r2SCAN+rVV10 run on C6H10ClNO in C2/c finished: absolute value of the nuclear quadrupole coupling constant of nitrogen = 3.19 MHz, highest ν_NQR(N) = 2.82 MHz, electric field gradient (EFG) Vzz at chlorine nuclei = 34.6 ×10²¹ V/m², asymmetry parameter of the electric field gradient at Cl = 0.03, absolute value of the nuclear quadrupole coupling constant of chlorine = 68.3 MHz, highest ν_NQR(Cl) = 34.2 MHz
r2SCAN+U run on LiSrPuBr6 in P-31c finished: absolute value of the nuclear quadrupole coupling constant of strontium = 1.80 MHz, highest ν_NQR(Sr) = 0.299 MHz, electric field gradient (EFG) Vzz at bromine nuclei = -9.85 ×10²¹ V/m², asymmetry parameter of the electric field gradient at Br = 0.90, absolute value of the nuclear quadrupole coupling constant of bromine = 73.5 MHz, highest ν_NQR(Br) = 41.4 MHz
r2SCAN+U run on MgFe2SbO6 in P1 finished: absolute value of the nuclear quadrupole coupling constant of antimony = 24.8 MHz, highest ν_NQR(Sb) = 7.32 MHz
r2SCAN run on NaHg2O2Br in P6222 finished: absolute value of the nuclear quadrupole coupling constant of oxygen = 8.13 MHz, highest ν_NQR(O) = 2.31 MHz, electric field gradient (EFG) Vzz at bromine nuclei = -3.64 ×10²¹ V/m², asymmetry parameter of the electric field gradient at Br = 0.58, absolute value of the nuclear quadrupole coupling constant of bromine = 27.2 MHz, highest ν_NQR(Br) = 14.3 MHz
r2SCAN+rVV10 run on Ba3SrCl8 in I4/mmm finished: absolute value of the nuclear quadrupole coupling constant of chlorine = 1.79 MHz, highest ν_NQR(Cl) = 0.898 MHz
r2SCAN run on LiSr2CoN2 in P42/mnm finished: absolute value of the nuclear quadrupole coupling constant of strontium = 57.0 MHz, highest ν_NQR(Sr) = 9.49 MHz, electric field gradient (EFG) Vzz at cobalt nuclei = 0.88 ×10²¹ V/m², asymmetry parameter of the electric field gradient at Co = 0.99, absolute value of the nuclear quadrupole coupling constant of cobalt = 8.94 MHz, highest ν_NQR(Co) = 1.71 MHz
r2SCAN run on Zr3Ti3CoAs2 in P-62m finished: absolute value of the nuclear quadrupole coupling constant of titanium = 10.9 MHz, highest ν_NQR(Ti) = 2.14 MHz, electric field gradient (EFG) Vzz at cobalt nuclei = 5.79 ×10²¹ V/m², asymmetry parameter of the electric field gradient at Co = 0.00, absolute value of the nuclear quadrupole coupling constant of cobalt = 58.8 MHz, highest ν_NQR(Co) = 12.6 MHz
r2SCAN run on ScMgZr2 in Pmm2 finished: absolute value of the nuclear quadrupole coupling constant of magnesium = 7.64 MHz, highest ν_NQR(Mg) = 2.21 MHz
r2SCAN run on MgTiPt2Bi2 in I-42d finished: absolute value of the nuclear quadrupole coupling constant of titanium = 3.74 MHz, highest ν_NQR(Ti) = 0.802 MHz, electric field gradient (EFG) Vzz at bismuth nuclei = -9.37 ×10²¹ V/m², asymmetry parameter of the electric field gradient at Bi = 0.57, absolute value of the nuclear quadrupole coupling constant of bismuth = 95.6 MHz, highest ν_NQR(Bi) = 15.5 MHz
r2SCAN run on RbCrUO6(OH)·H2O in P21/c finished: absolute value of the nuclear quadrupole coupling constant of chromium = 5.00 MHz, highest ν_NQR(Cr) = 2.81 MHz, electric field gradient (EFG) Vzz at uranium nuclei = 99.3 ×10²¹ V/m², asymmetry parameter of the electric field gradient at U = 0.13
r2SCAN run on MgZrPd in P-62m finished: absolute value of the nuclear quadrupole coupling constant of zirconium = 14.9 MHz, highest ν_NQR(Zr) = 3.97 MHz
r2SCAN run on Pd12Cu6Ge in R-3 finished: absolute value of the nuclear quadrupole coupling constant of germanium = 4.01 MHz, highest ν_NQR(Ge) = 0.668 MHz
r2SCAN run on Ba2Rh4Sn3Bi in P-4m2 finished: absolute value of the nuclear quadrupole coupling constant of bismuth = 381 MHz, highest ν_NQR(Bi) = 63.5 MHz
r2SCAN run on Ca2Rh4Sn3Sb in P-4m2 finished: absolute value of the nuclear quadrupole coupling constant of antimony = 174 MHz, highest ν_NQR(Sb) = 52.1 MHz
r2SCAN run on La2Au3ZnGe4 in P-4m2 finished: absolute value of the nuclear quadrupole coupling constant of zinc = 10.9 MHz, highest ν_NQR(Zn) = 3.27 MHz
r2SCAN+rVV10 run on RbKSiOSeS in P-1 finished: absolute value of the nuclear quadrupole coupling constant of sulfur = 17.9 MHz, highest ν_NQR(S) = 9.00 MHz
r2SCAN run on HfZr3Co2 in Fmm2 finished: absolute value of the nuclear quadrupole coupling constant of cobalt = 22.6 MHz, highest ν_NQR(Co) = 4.85 MHz
r2SCAN run on Sr2PtTiO6 in P21/c finished: absolute value of the nuclear quadrupole coupling constant of titanium = 1.33 MHz, highest ν_NQR(Ti) = 0.279 MHz
r2SCAN run on Cu2InF8 in C2/m finished: absolute value of the nuclear quadrupole coupling constant of indium = 147 MHz, highest ν_NQR(In) = 24.3 MHz
r2SCAN+U run on Rb3Zn2MnF9 in P-3m1 finished: absolute value of the nuclear quadrupole coupling constant of manganese = 1.32 MHz, highest ν_NQR(Mn) = 0.397 MHz
r2SCAN+U run on LaMnTeO6 in C2/c finished: absolute value of the nuclear quadrupole coupling constant of manganese = 39.0 MHz, highest ν_NQR(Mn) = 11.3 MHz, electric field gradient (EFG) Vzz at tellurium nuclei = 6.04 ×10²¹ V/m², asymmetry parameter of the electric field gradient at Te = 0.19
r2SCAN run on Na6OsO6 in R-3 finished: absolute value of the nuclear quadrupole coupling constant of oxygen = 4.75 MHz, highest ν_NQR(O) = 1.41 MHz
r2SCAN run on KTbMo2O8 in Pbcn finished: absolute value of the nuclear quadrupole coupling constant of molybdenum = 4.61 MHz, highest ν_NQR(Mo) = 1.34 MHz
r2SCAN+U run on K2ZnPu3O12 in P-1 finished: absolute value of the nuclear quadrupole coupling constant of zinc = 8.38 MHz, highest ν_NQR(Zn) = 2.42 MHz